Task: estimate the r²SCAN on HSE06 geometries result for W on Al's site in wurtzite AlN (space group P63mc) (charge -1, spin 2, about Cs symmetry, nucleus: Al with 4 N at 1.85 to 1.90 Å, 3.17 Å from the atom with the most spin, mean of 2 alike) (remark: sensitive to the k-mesh; the isotropic part lacks core polarization).
Answer: ²⁷Al Fermi contact coupling A_iso 8.61 MHz and ²⁷Al anisotropic hyperfine constant b (A∥ = a + 2b) 0.60 MHz

Task: estimate the r²SCAN on HSE06 geometries result for the C(Al)–La(Al) complex in sapphire (aluminum(III) oxide) (charge +2, spin 1/2, about C1 symmetry, nucleus: Al with 6 O at 1.80 to 1.98 Å, 1.85 Å from the atom with the most spin) (remark: the isotropic part lacks core polarization).
Answer: ²⁷Al Fermi contact coupling A_iso -21.2 MHz and ²⁷Al anisotropic hyperfine constant b (A∥ = a + 2b) -0.61 MHz